Computed values

HfSn$_{3}$S$_{4}$Se$_{2}$Te$_{2}$, 2D form; HSE03 (remark: doubtful: this k-mesh is coarse for a metal); workfunction: 5.04 eV